DFT results

Within PBE, the (010) facet of ordered NiGe0.5Si0.5 in Pmc21, #26 (film 5.6 angstroms in thickness) (remark: doubtful: it includes the strain energy of another functional's geometry) is found to have a surface energy of 2.02 J/m2.

Within r²SCAN, the (110) facet of NaCl-type SnSe (film 6.3 angstroms in thickness) is found to have a surface energy of 0.51 J/m2.

The (010) facet of ordered Hf0.5Zr0.5O2 in Pc, #7 (film 10.5 angstroms in thickness) was studied in PBEsol, where its surface energy equals 1.48 J/m2.

Within rSCAN, the (110) facet of cubic AlAs (film 12.2 angstroms in thickness) (remark: doubtful: it includes the strain energy of another functional's geometry) is found to have a surface energy of 0.85 J/m2.

The (11-20) facet of Ti2CO in R-3m, #166 (film 9.0 angstroms in thickness) was studied in PBEsol, where its surface energy equals 2.84 J/m2.

Within PBEsol, the (11-20) surface of HfSiC2 in P3m1 (8.4 Å film) is found to have a surface energy of 1.56 J/m2.

The (110) facet of LuYOsAg in F-43m, #216 (film 9.7 angstroms in thickness) was studied in PBEsol, where its surface energy equals 1.42 J/m2.

Within rigid-ion Morse (force field), the (100) facet of Mg2Ge3O8 in C2/m, #12 (film 9.7 angstroms in thickness) is found to have a surface energy of 0.94 J/m2.